DFT results

We ran PBE0-D3(BJ)/SMD//B3LYP-D4 on the aqueous etch step in which acetic acid breaks the Ga-O bond of the Ga2O3 model cluster Ga(OH)2(H2O)-OGa(OH)2(H2O) (extra explicit waters: 3, etchant: 1 M, path: new group binds to the metal first) (remark: this method missed its lab check; includes the metal's uptake of water; the metal may hold too few waters; forms with a further bridge, which can be much lower, were left out) and found that its Gibbs energy of the product complex relative to the separated reactants (25 °C) is -14.4 kJ/mol.

When the splitting of Hf(OH)3-OHf(OH)3 (HfO2 model cluster) at the Hf–O bond by H2O2 (its O–O bond remaining unbroken) under aqueous conditions (extra explicit waters: 3, etchant: 1 M, path: new group binds to the metal first) is calculated with ωB97M-V/C-PCM//B3LYP-D4 (remark: this method missed its lab check; includes the metal's uptake of water; the metal may hold too few waters; forms with a further bridge, which can be much lower, were left out), the Gibbs energy of the product complex relative to the separated reactants (25 °C) is -129.3 kJ/mol.